Computed values

| Crystal | Symmetry | Functional | Volume [Å³/atom] |
|---|---|---|---|
| FeTaTe2 | Cm | r2SCAN+rVV10 | 24.3 |
| orthorhombic La₂In₃ | Fdd2 | r2SCAN meta-GGA | 29.9 |